Computed values

formula & symmetry & case & expt. & functional & remark & formation energy [eV per atom] \\
\hline
orthorhombic Mn2Ca3O5 & Immm & - & - & r2SCAN-L & doubtful: it includes the strain energy of another functional's geometry & -2.59 \\
orthorhombic AlIn3Sc2N6 & Cmmm & - & - & r2SCAN & - & -0.81 \\
AgCuAl2 & I-4m2 & - & - & HSE06 & doubtful: it includes the strain energy of another functional's geometry & -0.03 \\
Ba2SrCaCd & P4/mmm & - & - & PBEsol & - & 0.02 \\
trigonal Ga2Cu2CaSr & P-3m1 & - & - & PBEsol & - & -0.29 \\
orthorhombic Cd3SSe2 & Cmc2_1 & - & - & PBEsol & - & -0.59 \\
CaMgPd2Si2 & P-3m1 & - & - & HSE06 & doubtful: it includes the strain energy of another functional's geometry & -0.74 \\
trigonal lithium hexafluorogermanate & P-31m & - & - & LDA & doubtful: it includes the strain energy of another functional's geometry & -2.95 \\
cubic GaAgZr & F-43m & - & - & r2SCAN & - & -0.18 \\
monoclinic Sn2Si2Ge & Cm & - & - & HSE06 & - & 0.10 \\
tetragonal GaMoY & P4/nmm & - & - & PBEsol & - & -0.34 \\
tetragonal AlMoNb4 & P4/mmm & - & - & rev-vdW-DF2 & doubtful: it includes the strain energy of another functional's geometry & -0.11 \\
monoclinic AuAgW10 & C2/m & - & - & HSE06 & - & 0.41 \\
rhombohedral Cd5S2Se3 & R-3m & - & - & r2SCAN+SOC & doubtful: it includes the strain energy of another functional's geometry & -0.68 \\
rhombohedral PtCo3Sc2 & R-3m & - & - & WC & doubtful: it includes the strain energy of another functional's geometry & -0.56 \\
YGaTe3 & Cmc21 & - & - & HSE06+D3(BJ) & - & -0.99 \\
rhombohedral Ga5InP6 & R3 & - & - & r2SCAN & - & -0.48 \\
MnGa2SO3 & P1 & - & - & PBEsol & not the ground state & -1.40 \\
orthorhombic VHfB4 & Pmma & superlattice with 2/2 periodicity & - & r2SCAN & - & -0.84 \\
monoclinic SnY2Te4 & C2/m & - & - & HSE06 & - & -1.26 \\
HfGaAl & P-6m2 & - & - & PBEsol & - & -0.37 \\
tetragonal AlPtTa & I4mm & - & - & PBEsol & - & -0.68 \\
TaNiCu4 & F-43m & - & - & MS1 & - & 0.03 \\
rhombohedral In4PAsSb2 & R3m & - & - & PET-OMAD-S (machine-learned potential) & - & -0.10 \\
Al3P2As & I-4m2 & - & - & PET-MAD-S 1.6 (machine-learned potential) & - & -0.69 \\
Ag4SSe & P4mm & - & - & RPA@r2SCAN & - & -0.07 \\
monoclinic BaAs2 & C2/c & - & - & r2SCAN & doubtful & -0.92 \\
I-Cu2WS4 & I-42m & - & - & vdW-DF3-opt1 & - & -0.54 \\
cubic PdNiCa2 & Fm-3m & - & - & HSE06 & doubtful: a missing or small moment may come from starting with too little spin, or none & -0.32 \\
cubic AlPd & P2_13 & - & AlPd (phase not stated): formation enthalpy -39 kcal/mol, or -0.846 eV/atom (298 K) & RPA@r2SCAN & - & -0.93 \\
monoclinic Ge2SSe3 & C2/m & - & - & rVV10 & - & -0.12 \\
rhombohedral KScS2 & R-3m & - & - & r2SCAN & - & -2.04 \\